- vacant O site with 2 fluorine atoms introduced, located close to where amorphous Al2O3 meets the (001) face of bixbyite In2O3, 7.3 Å inside the bixbyite In2O3 layer, measured from interface 1: r2SCAN meta-GGA (remark: one site in one model; not checked against measurements) binding energy (positive if bound) relative to 2 separate atoms of interstitial F 7.2 Å into the bixbyite In2O3 (Fermi level at the VBM of bixbyite In2O3) 3.99 eV